Calculated properties

DFT-PBEsol predicts that ordered V3Al0.5Ga0.5 [Amm2] (on the lattice of Ta6AlGa) has a reflectance at 589 nm of 59.74 %, a refractive index at 589 nm of 4.011, an extinction coefficient at 589 nm of 3.839, a refractive index at 193 nm of 0.974 and an extinction coefficient at 193 nm of 2.341. DFT (LDA) predicts that Cd2GeO4 [I4/mmm] (on the lattice of Pb2GeO4) has a reflectance at 589 nm of 22.12 %, a refractive index at 589 nm of 2.567, an extinction coefficient at 589 nm of 0.678, a refractive index at 193 nm of 2.093 and an extinction coefficient at 193 nm of 1.048.